crystal, system, method, remark, result
4H-silicon carbide, "gallium-chlorine pair (Ga_Si–Cl_C), 4H polytype, +2 charge state, at the C site with 4 Si neighbors at 1.89 Å and the Si site with 4 C neighbors at 1.89–1.90 Å", r2SCAN, -, mean Bader charge per atom for 3 C atoms lying 4.1 Å from the defect center -2.77 e
"fluorinated monoclinic HfO2(001), with 7.6 bridging F per nm²", "C atom (in C5HF6O2; bonded to 3 F and C; C-F 1.33 to 1.34 Å, C-C 1.54 Å) of reacted hexafluoroacetylacetone (enol) (split into C5HF6O2 (on Hf) and H (on O)), coverage 0.95 per nm²", r2SCAN on r2SCAN+rVV10 geometries, "one of several forms of this termination; the surface is metastable, as it has a lower form; other products may be lower", atoms-in-molecules (AIM) charge on C in the ground state 1.86 e; Bader charge of C with the core hole (hole charge included) 0.90 e; increase in the adsorbate's Bader electron population with the core hole (an overestimate of the charge transfer) 0.11
low-cristobalite SiO₂ (101) facet terminated by single silanols at 4.9/nm², "C atom (in C10H10LaO3; bonded to H and 2 C; C-C 1.38 to 1.49 Å) of the adsorbed product of the step O-La(C5H5)2* + O3 → O-La(C5H5)(C5H5O3)* (earlier: LaCp3 binds at O-H and loses Cp as CpH), adsorbed at a surface density of 0.61 × 10¹⁴ per cm²", r2SCAN on r2SCAN+rVV10 geometries, "the product may have lower forms; less sure, as electrons probably drifted into a level that the hole pulls down", Bader charge of C with the core hole (hole charge included) -1.25 e; increase in the adsorbate's Bader electron population with the core hole (an overestimate of the charge transfer) 0.14
F-terminated Si(100)-(2×1) (one F per dimer atom), "C atom (bonded to 3 H and C; one of 2 alike) of intact adsorbed AlMe2(OiPr), adsorbed at a surface density of 0.85 × 10¹⁴ per cm²", r2SCAN on r2SCAN+rVV10 geometries, "at best metastable, as a reacted form is lower", atoms-in-molecules (AIM) charge on C in the ground state 0.01 e; Bader charge of C with the core hole (hole charge included) -1.11 e; increase in the adsorbate's Bader electron population with the core hole (an overestimate of the charge transfer) 0.10
"hydroxylated anatase TiO2(001), with 4.7 terminal OH per nm²", "C atom (bonded to 2 O and C) of intact adsorbed EtCOOH, coverage 0.78 per nm²", r2SCAN on r2SCAN+rVV10 geometries, the real surface's full reconstruction is left out, atoms-in-molecules (AIM) charge on C in the ground state 1.63 e
bare Mo(110), "C atom (bonded to 2 H, C and Si) of intact adsorbed Si(nPr)(OMe)3, coverage 0.65 per nm²", r2SCAN on r2SCAN+rVV10 geometries, "at best metastable, as a reacted form is lower", atoms-in-molecules (AIM) charge on C in the ground state -0.76 e
clean β-Si₃N₄(0001) surface, "C atom (bonded to 2 C and F) of intact adsorbed hexafluorobutadiene, adsorbed at a surface density of 0.67 × 10¹⁴ per cm²", r2SCAN on r2SCAN+rVV10 geometries, "the surface is metastable, as it has a lower form; at best metastable, as a reacted form is lower", atoms-in-molecules (AIM) charge on C in the ground state 0.58 e
bare GaN (10-10) substrate, "C atom (in C6O5W; bonded to O and W; one of 4 alike) of reacted W(CO)6 (split into C6O5W (on Ga and N) and O (on Ga)), adsorbed at a surface density of 1.01 × 10¹⁴ per cm²", r2SCAN on r2SCAN+rVV10 geometries, other products may be lower, atoms-in-molecules (AIM) charge on C in the ground state 0.91 e; max–min spread in initial-state C 1s chemical shifts among like atoms 0.67 eV